formula	space group	method	result
monoclinic Y₂MnGe₂	C2/m	r2SCAN	bulk modulus B_0 83 GPa
orthorhombic Sc₅TiPd₆	Immm	r2SCAN	reflectivity at 450 nm 25 %; reflectivity at 550 nm 36 %; reflectivity at 633 nm 59 %; reflectivity at 650 nm 61 %
LaAm3N4	Cmmm	r2SCAN	reflectivity at 450 nm 31 %; reflectivity at 550 nm 29 %; reflectivity at 633 nm 28 %; reflectivity at 650 nm 28 %
monoclinic K₂C₃O₅N₄	P2₁/c	r2SCAN	CBM effective mass 6.30 m0